First-principles data

When CGe2Si4Sn (#8) is calculated with HISS (remark: doubtful: the cell and its end members may not have kept one structure), the energy relative to the composition-weighted average of Si4CGe3 and Si4CSn3 in their Cm forms is 62.70 meV atom⁻¹.
When Si4CSn2Ge (Cm) is calculated with PBEsol (remark: doubtful: the cell and its end members may not have kept one structure), the energy relative to the composition-weighted average of Si4CGe3 and Si4CSn3 in their Cm forms is 169.6 meV atom⁻¹.